Benchmark for (NH4)2ReCl6 (Fm-3m)

Formation energy. Calculations give -0.814 eV/atom with r²SCAN+rVV10. Experiment gives -1056 kJ/mol, or -0.6438 eV/atom (formation enthalpy).